We ran DFT-HSE06 on GaInAl₂N₄ in #12 (-1.5% [001] uniaxial strain) and found that its lattice parameter along the a axis is 10.02 Å, its unit cell dimension b is 3.007 Å, its c lattice constant is 5.144 Å, its D_calc is 6.415 g cm⁻³, its average nearest-neighbor distance is 2.041 Å and its minimum first-shell distance around Al is 1.987 Å.
When SRO in #74 is calculated with DFT-r2SCAN, the lattice parameter along the a axis is 5.535 Å, the unit cell dimension b is 7.825 Å, the c lattice constant is 5.630 Å, the D_calc is 6.447 g cm⁻³, the average nearest-neighbor distance is 2.088 Å and the minimum first-shell distance around Ru is 1.987 Å. In the lab, SrRuO3 (orthorhombic, Pnma) shows a density of 6.484 g/cm³.